Ba2Ru3O9 (I23, No. 197) (double counting: following, bands: r2scan, kelvin: 600) was studied in r2SCAN+DMFT at 600 K, paramagnetic, where its paramagnet's gap by DMFT equals 0.0 eV, its lasting local moment by DMFT equals 1.12 μB and its instantaneous local moment by DMFT equals 1.94 μB.